Computed values

Formula, Space group, System, Theory, Remark, Result
C in place of one Si atom 3.4 Å below the Si/Ti-terminated TiSi(210) surface, -, axes b < c < a, rev-vdW-DF2, -, height of the carbon atom over the uppermost atoms of the pristine surface -3.34 Å; off-center displacement of C 0.17 Å; C–Ti NN distance 2.24 Å; C–Si NN distance 2.33 Å; AIM atomic charge q_C -1.65 e; largest atomic displacement in the host lattice 0.28 Å
a-InGaZnO (In:Ga:Zn = 1:3:6), -, "Zn atom (bonded to 3 O and 1 H; to 4 O without the defect; 1.74 Å from the defect) at an O vacancy holding one H (charge +1; as H on metal; the missing O was bonded to 1 Ga and 3 Zn; nearest metals Zn at 1.8 Å, Zn at 1.9 Å, Zn at 2.3 Å, Ga at 2.8 Å and Zn at 3.3 Å)", HSE06 on r2SCAN geometries, such values missed their lab check; a learned potential made the glass, ⁶⁷Zn quadrupolar coupling constant C_Q -15.8 MHz
a-InZnO (In:Zn = 2:1), -, "O atom (bonded to 1 In and 2 Zn; 3.52 Å from the defect) at an O vacancy holding one H (charge +1; as H on metal; the missing O was bonded to 2 In and 2 Zn; nearest metals In at 2.1 Å, Zn at 2.2 Å, Zn at 2.6 Å, In at 2.6 Å and Zn at 3.3 Å)", DFT (r2SCAN), such values missed their lab check; a learned potential made the glass, ¹⁷O NMR quadrupolar coupling parameter C_Q 4.78 MHz; asymmetry parameter of the nuclear quadrupole interaction 0.47
AuAl2, Fm-3m, "fluorite-type structure, in shear on (001) along [100], other stresses relaxed", DFT (r2SCAN), -, shear component of the Cauchy stress at an imposed shear strain of 1.4% 0.74 GPa; shear component of the Cauchy stress at an imposed shear strain of 3.5% 1.82 GPa; shear component of the Cauchy stress at an imposed shear strain of 7% 3.42 GPa; shear component of the Cauchy stress at an imposed shear strain of 10.5% 3.99 GPa; shear component of the Cauchy stress at an imposed shear strain of 14% 4.84 GPa
monoclinic (P21/c) ZrO2 with Te on 12.5% of the cation sites, -, "stress-free, one quasi-random Zr28Te4O64 cell", HSE06 on r2SCAN+rVV10 geometries, not checked against measurements, theoretical VBM–CBM gap (counting any defect levels) 3.90 eV
t-phase Hf0.5Zr0.5O2 (P42/nmc) with 12.5% Er (cation-site basis) and 3.12% compensating O vacancies (O-site basis), -, "stress-free, one quasi-random Hf14Zr14Er4O62 cell", r2SCAN+rVV10, this method missed its lab check, energy relative to the polar o-phase (Pca2_1) -13.3 meV per formula unit
H⁺ attached to O at the 180° (110) DW in polar o-phase HfO2 (Pca2_1), -, "with the tetragonal pattern reversed and the polar layers in register, charge +1, defect at (0.25, 0.75, 0.25) of the non-polar parent's cell, 3-fold O site, one defect per 73 Å² of wall, wall moving with oxygen crossing the cation plane", HSE06 on r2SCAN+rVV10 geometries, "not checked against measurements; depends on the cell's width; a lower path may be missing; uncorrected for its images' field, which can attract the wall", "ΔE‡ of the domain-wall step through the defect, easier direction 0.244 eV; ΔE‡ of the domain-wall step through the defect, harder direction 0.365 eV; highest overall energy barrier for domain-wall motion past the defect in the easier direction 0.471 eV; overall energy barrier for the domain wall to pass the defect, harder direction 0.472 eV"
gas-phase ion-pair formation e⁻ + BCl2(Me-amd) → BCl(Me-amd)⁺ + Cl⁻ + e⁻, -, "Me-amd: N,N'-dimethylacetamidinato", ωB97M-V//ωB97X-D3(BJ), not checked against measurements, thermodynamic threshold (T = 0 K) 6.26 eV
Ru at the Σ3 (111)[1-10] symmetric tilt grain boundary in bcc Mo, -, one solute atom per 0.69 nm², DFT (r2SCAN), only its sign was checked against measurements, "solute-induced change in the work of separation per solute atom in the Rice-Wang model, lowest-energy site on either fracture surface (negative = embrittling) 0.33 eV; change in the Griffith work of interfacial separation due to the solute (most stable site on either fracture surface) 0.08 J m-2"
gaseous IrCl(OH), -, name: chloro(hydroxo)iridium, ωB97X-D3(BJ), -, ZPE 0.368 eV
"gaseous tricarbonyl(1,3-cyclohexadiene)ruthenium (Ru(chd)(CO)3)", -, "C atom (bonded to H, 2 C and Ru; C-C 1.41 to 1.43 Å, C-Ru 2.19 Å; one of 2 alike), isolated molecule", r2SCAN+rVV10, -, length of the C–H bond 1.08 Å
Mo3Al2C, P4132, r2SCAN structure, HSE06 + Boltzmann transport with a constant relaxation time, the same calculation in r2SCAN missed its lab check on Hall coefficients for a constant mean free path, "ordinary RH (295 K, B → 0) 11.7 ×10⁻¹⁰ m³/C"
the reaction SiH3Cl* → SiH3* + Cl* on Ni/Si-terminated NiSi(010) (axes b < a < c), -, -, harmonic transition-state theory on rev-vdW-DF2, this method missed its lab check on barriers, log10 of the forward rate coefficient in s⁻¹ at 200 °C 10.2; log10 of the forward rate coefficient in s⁻¹ at 300 °C 10.6; log10 of the forward rate coefficient in s⁻¹ at 400 °C 10.9; reactive sticking coefficient at 300 °C (log10) 0.0
TiN, No. 225, "in tension along [211], other stresses relaxed", DFT (r2SCAN), -, transverse strain along [01-1] at 1% tensile strain -0.2 %; transverse strain along [01-1] at 2.5% tensile strain -0.5 %; transverse strain along [01-1] at 5% tensile strain -0.9 %; transverse strain along [01-1] at 7.5% tensile strain -1.2 %; transverse strain along [01-1] at 10% tensile strain -1.7 %; transverse strain along [01-1] at 12.5% tensile strain -2.1 %
2H-MoS2, P63/mmc, "O on S's site next to a vacancy of S, 2H polytype, at the measured lattice, charge 0, C3v symmetry", hybrid DFT (HSE06), -, "interatomic distance d_O–Mo from the defect O, averaged over 3 adjacent Mo atoms 2.030 Å"
D0a MoNi3, -, with the a axis shorter than b, LAK, not checked against measurements, "total Fermi surface area, summed over both spins 29.4 Å⁻²; ⟨vF⟩ 3.22 ×10⁵ m/s; density of states at the Fermi level 0.773 states/(eV atom)"